Simulation summary

1. Ag₂BeGeO₄ (Pc, monoclinic): HSE06 calculated band gap 2.32 eV
2. ZnMg<sub>3</sub>Se<sub>4</sub> (P-43m, No. 215), temperature: 300, mass of: Mg, mass: 112.4: Boltzmann equation in r²SCAN+rVV10, with Mg's mass set to 112.4 share of the lattice thermal conductivity that is tunnelling between modes at 300 K by the Boltzmann equation in r2SCAN, with one element's mass changed 1.86 %, share of the heat-carrying phonons' scattering that is by four-phonon collisions at 300 K by the Boltzmann equation in r2SCAN, with one element's mass changed 12.5 %, free path beyond which half of the heat is carried at 300 K by the Boltzmann equation in r2SCAN, with one element's mass changed 128.2 nm, lattice thermal conductivity along a at 300 K by the Boltzmann equation in r2SCAN, with one element's mass changed 10.26 W/(m K), lattice thermal conductivity along b at 300 K by the Boltzmann equation in r2SCAN, with one element's mass changed 10.26 W/(m K), lattice thermal conductivity along c at 300 K by the Boltzmann equation in r2SCAN, with one element's mass changed 10.26 W/(m K)
3. NiZr<sub>4</sub>Ge (I422, No. 97): r2SCAN density 7.13 g/cm³, energy above competing phases 46 meV/atom, cohesive energy 5.72 eV/atom, states at Fermi level 1.03 per eV per atom
4. SnNi<sub>2</sub>Mg<sub>2</sub> (Immm, No. 71): r²SCAN+rVV10, from the Fermi surface mean plasma frequency 5.12 eV
5. orthorhombic CeSrO<sub>3</sub>(001): PBEsol surface energy 0.91 J/m2
6. ZnLiRbTe<sub>2</sub> (I-4m2, No. 119), temperature: 300: Boltzmann equation in r²SCAN+rVV10 mean lattice thermal conductivity in r2SCAN with dispersion forces at 300 K 1.72 W/(m K), lattice thermal conductivity in its worst direction at 300 K by the Boltzmann equation in r2SCAN 0.96 W/(m K), ratio of the best direction's lattice thermal conductivity to the worst's at 300 K by the Boltzmann equation in r2SCAN 2.18, mean width of the phonons, as a share of their frequency, at 300 K by the Boltzmann equation in r2SCAN 2.00 %, share of the lattice thermal conductivity that is tunnelling between modes at 300 K by the Boltzmann equation in r2SCAN 4.00 %
7. LaPO4 (P21/c): DD-r²SCANH with spin-orbit coupling calculated band gap 9.21 eV [experiment: band gap = 8.7 eV]
8. SrLa3Te4 (Cmmm): PBEsol formation energy -1.61 eV/atom
9. Li3SbO4 (P2/c), (011) surface: r²SCAN+rVV10 surface energy 1.17 J/m2
10. Y<sub>3</sub>LuN<sub>4</sub> (Cmmm, No. 65), gap: own, wavelength: 365, period: 100, width: 30, height: 150: Meep, on r²SCAN wire-grid extinction ratio at 365 nm 11.9 dB, wire-grid transmittance at 365 nm 75 %
11. CdCo2O4 (Fd-3m): r²SCAN+U formation energy -1.25 eV/atom
12. AuAgO<sub>2</sub> (C2/m, No. 12): r2SCAN shear modulus 15 GPa, Young's modulus 41 GPa
13. RhNbSi (Pnma, No. 62): r2SCAN density 8.47 g/cm³, energy above competing phases -150 meV/atom, cohesive energy 6.45 eV/atom, states at Fermi level 0.19 per eV per atom
14. Cs<sub>2</sub>Te(011) (Pnma, No. 62): r2SCAN surface energy 0.17 J/m2
15. AlCo<sub>3</sub>Fe<sub>2</sub>(01-12) (P-3m1, No. 164): r2SCAN work function 4.82 eV
16. CuScSi (Pnma, No. 62): r2SCAN plasma energy in r2SCAN 2.09 eV, resistivity at 300 K of a square wire 8 nm wide in r2SCAN 71.9 μΩ cm, phonon-limited resistivity at 77 K by Ziman's formula in r2SCAN 5.64 μΩ cm, Drude lifetime of the electrons at 300 K in r2SCAN 22.6 fs, rise of the phonon-limited resistivity with temperature at 300 K 0.392 % per K, ratio of the highest to the lowest resistivity by direction in r2SCAN 2.21
17. Ti<sub>5</sub>C<sub>4</sub>N (R-3m, No. 166): r²SCAN, harmonic top of the phonon spectrum by r2SCAN 745 cm⁻¹, lowest phonon among the waves that double the cell (negative if imaginary) by r2SCAN 81 cm⁻¹, ratio of the lowest phonon gap's upper edge to its lower by r2SCAN (1 if there is no gap) 1.00
18. Mn2Sn3O8 (C2/m): r²SCAN+U largest atomic moment 4.14 μB, magnetisation 0.00 T, lead of parallel spins over the best other order -1 meV per magnetic atom
19. MoYN<sub>2</sub> (P-1, No. 2), temperature: 300: r2SCAN lattice thermal conductivity in its best direction at 300 K by the Boltzmann equation in r2SCAN 19.27 W/(m K), mean lattice thermal conductivity with one isotope of each element at 300 K by the Boltzmann equation in r2SCAN 17.13 W/(m K), share of the heat-carrying phonons' scattering that is by four-phonon collisions at 300 K by the Boltzmann equation in r2SCAN 2.5 %, free path beyond which half of the heat is carried at 300 K by the Boltzmann equation in r2SCAN 71.7 nm, lattice thermal conductivity along a at 300 K by the Boltzmann equation in r2SCAN 19.26 W/(m K), lattice thermal conductivity along b at 300 K by the Boltzmann equation in r2SCAN 14.19 W/(m K)
20. ScIrGe (Pnma): r2SCAN rise of the highest Raman-active line for 1% of linear compression 14.8 cm⁻¹
21. CsAsOF<sub>4</sub> (P2<sub>1</sub>/c, No. 14): r²SCAN+rVV10 density 4.42 g/cm³, energy above competing phases -19 meV/atom, cohesive energy 3.96 eV/atom
22. CdGeP<sub>2</sub> chalcopyrite: r2SCAN calculated least direct gap 1.25 eV [experiment: band gap = 1.72 eV (chalcopyrite)]
23. Y10Ta4O25 (Pm), (103) surface: r²SCAN+rVV10 (remark: may be polar) surface energy 1.92 J/m2
24. Au<sub>3</sub>Pd<sub>5</sub> (C222, No. 21): r2SCAN formation energy -0.08 eV/atom